Computed values

ZnIn₂SnP₄ (space group No. 121); r²SCANh (remark: without LO-TO splitting); top optical phonon 360 cm-1
CaVO₂ (space group No. 166); r²SCAN+U (remark: without LO-TO splitting); top optical phonon 488 cm-1
BaLa₂ZnO₅ (space group No. 140); hybrid DFT (HSE06) (remark: without LO-TO splitting); top optical phonon 630 cm-1
BiScO4 (space group I41md); DFT (r2SCAN) (remark: without LO-TO splitting); top optical phonon 685 cm-1
Ga2SiSe (space group I-42d); r²SCANh (remark: without LO-TO splitting); top optical phonon 418 cm-1
Li₃GaSiO₅ (space group No. 33); hybrid DFT (HSE06) (remark: without LO-TO splitting); top optical phonon 1053 cm-1
tialite (Al₂TiO₅); r²SCANh (remark: without LO-TO splitting); top optical phonon 911 cm-1
Tb₂MgTiO₆ (space group No. 14); r²SCANh (remark: without LO-TO splitting); top optical phonon 716 cm-1
pseudowollastonite-type SrSiO₃; hybrid DFT (HSE06) (remark: without LO-TO splitting); top optical phonon 1156 cm-1
SnVO₄ (space group No. 65); r²SCAN+U (remark: without LO-TO splitting); top optical phonon 789 cm-1
CsHg2Cl5 (space group P21/m); r²SCAN+rVV10 (remark: without LO-TO splitting); top optical phonon 346 cm-1
Mg2CdZn2Te5 (space group I-4m2); r²SCAN+rVV10 (remark: without LO-TO splitting); top optical phonon 300 cm-1
CsLuCdTe₃ (space group No. 63); hybrid DFT (HSE06) (remark: without LO-TO splitting); top optical phonon 169 cm-1
La3Ga3Al2SnO14 (space group P321); r²SCANh (remark: without LO-TO splitting); top optical phonon 831 cm-1
Mg₅ZnO₆ (space group No. 12); DFT (r2SCAN) (remark: without LO-TO splitting); top optical phonon 575 cm-1
Hg₄CdAs₂I₄ (space group No. 4); r²SCAN+rVV10 (remark: without LO-TO splitting); top optical phonon 262 cm-1
Al2BP3O12 (space group P63/m); r²SCANh (remark: without LO-TO splitting); top optical phonon 1446 cm-1